Simulation summary

| crystal | system | theory | remark | highest stable charge state [e] |
|---|---|---|---|---|
| hexagonal boron nitride | B-site Ni (Ni_B) | HSE | this method missed its lab check | 1 |